Simulation summary

Lu-doped wurtzite GaN with Lu on 33.3% of cation sites, (0001) layer biaxially strained by +2%, one Ga₃₂Lu₁₆N₄₈ quasirandom cell, no configurational averaging | PBEsol (remark: not checked against measurements) | clamped static relative permittivity perpendicular to the c axis: 11.60 | c-axis static dielectric constant, strain-clamped: 15.33